At the r²SCAN+rVV10 level, ZnEt2 adsorbed on GaN(0001), with H on three in four of the top Ga atoms (associative (non-dissociative) adsorption at 0.95 nm⁻²) (remark: partly dissociated, with a bond stretched by over 18%; the slab has an unscreened polarization field; at best metastable, as a reacted form is lower in r2SCAN+rVV10; a bond of the surface opens) shows a shortest Zn_ads–Ga_surf bond distance of 2.63 Å, a shortest C_ads–Ga_surf bond distance of 2.10 Å, a shortest Zn_ads–H_surf bond distance of 1.66 Å, a largest-magnitude change in Zn-C bond length on adsorption (signed) of 0.381 Å and a largest-magnitude change in C-H bond length on adsorption (signed) of 0.018 Å.